## Ni6Zr3Hf (space group Cm)
N12 results
electronic DOS in a window of about ±0.4 eV centered on the Fermi energy: 0.989 states/eV per atom
Zr2Ni3–Hf2Ni3 mixing energy (Cmce endmembers as reference): 0.196 meV/atom

## In2PdRh (space group P4/mmm), neutral C interstitial, 32-atom cell, from the pure elements
MS-PBEl results
remark: doubtful: it includes the strain energy of another functional's geometry
formation energy E_f: 3.58 eV